Calculated properties

trigonal HfZrTiTe6 in #156
functional: r²SCAN+D3(BJ)
a-axis lattice constant: 3.915 Å
unit-cell edge length c: 19.93 Å

AgInSn in F-43m, (110) surface, 9.3 Å film
functional: GAM
remark: doubtful: it includes the strain energy of another functional's geometry
surface energy per unit area: 0.23 J m⁻²

hexagonal WMo2CrN4 in #187
functional: PET-OMat-S (machine-learned potential)
remark: without LO-TO splitting
highest phonon wavenumber at q = 0 (without LO–TO splitting): 618 cm^-1

FeCo3Pd2 in P3m1, (11-20) surface, 5.2 Å film
functional: DFT (PBEsol)
DOS within ~0.2 eV of EF: 0.969 states/eV per atom
degree of spin polarisation around EF: -75.71 %
highest spin magnetic moment among all atomic sites: 2.949 Bohr magnetons

monoclinic Ti3CoNi3Zn in #8
functional: MACE-MPA-0 (machine-learned potential)
mixing energy relative to Ti3Co4Zn and Ti3Ni4Zn in the R-3m structure: -4.658 meV/atom

CsAgCl2, (001) film, about 11 Å thick, with copper in place of the outermost silver
functional: DFT (PBEsol)
calculated band gap: 1.57 eV

ZrTiSi4 in Pmma, (100) surface, 3.6 Å film
functional: PBEsol+DMFT
calculated band gap: 0.00 eV

tetragonal ordered Cd0.125Hg0.125Zn0.75Se in #111, substitutional Sb impurity at the Zn site (Sb_Zn) (site 1 of 3), x_Sb = 16.7%
functional: HISS
calculated largest Eg near the Fermi energy: 1.311 eV
calculated electronic gap between occupied and empty levels: 0.000 eV
net μ_spin per cell: 1 Bohr magnetons
highest spin magnetic moment among all atomic sites: 0.364 Bohr magnetons

monoclinic Ag3TeS3 in #11
functional: hybrid DFT (HSE06)
DOS within ~0.4 eV of EF: 0.181 states/eV per atom

tetragonal ScZr4N4 in #87
functional: r²SCAN-L
DOS within ~0.2 eV of EF: 0.380 states/eV per atom

tetragonal LaCr2Si2C in #123, neutral interstitial O atom (O_i), 24-atom host supercell
functional: hybrid DFT (HSE06)
degree of spin polarisation around EF: 4.05 %
net μ_spin per cell: 14.27 Bohr magnetons
highest spin magnetic moment among all atomic sites: 2.028 Bohr magnetons

monoclinic Sc2Cr2CSi2 in #12, (010) slab, 8.6 Å thick film
functional: DFT (PBEsol)
DOS within ~0.2 eV of EF: 0.676 states/eV per atom

Ti5C4O in R-3m, neutral C vacancy (site 1 of 2), 40-atom cell, from the pure elements
functional: r²SCAN+rVV10
E_form: 1.82 eV

NaLi2Au3C6 in R32
functional: PET-OMAD-S (machine-learned potential)
GH: 20.30 GPa
Young's modulus E in the Hill approximation: 51.40 GPa
maximum zone-centre vibrational frequency of the computational cell: 1973 cm^-1
mixing energy relative to LiAuC2 and NaAuC2 in the P-6m2 structure: 3.425 meV/atom
Poisson's ratio (Voigt–Reuss–Hill average): 0.266

NbWSi2C4 in P3m1, (11-20) surface, 7.8 Å film
functional: DFT (r2SCAN)
DOS within ~0.2 eV of EF: 0.225 states/eV per atom

Ru5Ir2Ni3 in P3m1
functional: vdW-DF2
DOS within ~0.4 eV of EF: 1.171 states/eV per atom
degree of spin polarisation around EF: -17.47 %
highest spin magnetic moment among all atomic sites: 0.546 Bohr magnetons

monoclinic ordered SnS1.25Te0.75 in #6, neutral Sn vacancy defect (Vac_Sn) (site 2 of 4), 24-atom host supercell
functional: rVV10
DOS within ~0.4 eV of EF: 0.308 states/eV per atom

ScAuAgGa, (110) film, about 9 Å thick, with Zn for the outermost Ag
functional: DFT (r2SCAN)
DOS within ~0.2 eV of EF: 0.433 states/eV per atom

rhombohedral Zr2PS2 in #166, sheet, 2-layer stack
functional: HSE06+D3(BJ)
DOS within ~0.2 eV of EF: 0.310 states/eV per atom

HPbSeBr in C2/m, neutral Se-on-Pb antisite, 24-atom cell, from the pure elements
functional: rVV10
E_form: 1.72 eV

monoclinic CsGaSe2 in #15, neutral Se vacancy defect (Vac_Se), 32-atom supercell, referenced to the pure elements
functional: hybrid DFT (HSE06)
remark: doubtful: it includes the strain energy of another functional's geometry
E_form: 2.40 eV

monoclinic Sr3CaRu2O9 in #14, substitutional Zr impurity at the Sr site (Zr_Sr) (site 3 of 3), 1 of 12 replaced
functional: DFT (PBEsol)
remark: not the ground state; doubtful: the cell isn't fully relaxed
DOS within ~0.4 eV of EF: 0.370 states/eV per atom
degree of spin polarisation around EF: -2.13 %
net μ_spin per cell: 15.88 Bohr magnetons
highest spin magnetic moment among all atomic sites: 1.450 Bohr magnetons

tetragonal MgTl2SiTe4 in #121, (100) slab, 12.5 Å thick film
functional: TM
remark: doubtful: it includes the strain energy of another functional's geometry
surface energy per unit area: 0.26 J m⁻²

orthorhombic ordered Cd0.125Zn0.875Se0.25Te0.75 in #25, neutral Se vacancy defect (Vac_Se) (site 2 of 2), 32-atom supercell, referenced to the pure elements
functional: DFT (PBEsol)
E_form: 3.22 eV